Ga3LaPd2 (space group P6/mmm) by r2SCAN -> superconducting critical temperature T_c at μ* = 0.10 1.9 K, superconducting critical temperature T_c at μ* = 0.16 0.66 K
BaHfO8V2 (space group P-3m1), mobile holes (h⁺) by HSE06 + spin-orbit coupling -> thermoelectric power (TEP) at 900 K with doping of 1e+18 per cubic centimetre 787 μV K⁻¹, thermoelectric power (TEP) at 900 K with doping of 1e+19 per cubic centimetre 589 μV K⁻¹, thermoelectric power (TEP) at 900 K with doping of 1e+20 per cubic centimetre 392 μV K⁻¹, thermoelectric power (TEP) at 900 K with doping of 1e+21 per cubic centimetre 208 μV K⁻¹
β-lithium beryllium silicate, temp. 300 K by r2SCAN -> heat-carrier mean free path (median) 81 nm, κ-weighted median phonon speed 5.0 km s⁻¹, median relaxation time of heat-carrying phonons 15 ps
double perovskite cesium sodium yttrium fluoride by r2SCAN -> mean vibrational wavenumber of the Cs sublattice 67 cm⁻¹, mean vibrational wavenumber of the Na sublattice 190 cm⁻¹, mean vibrational wavenumber of the Y sublattice 197 cm⁻¹, mean vibrational wavenumber of the F sublattice 223 cm⁻¹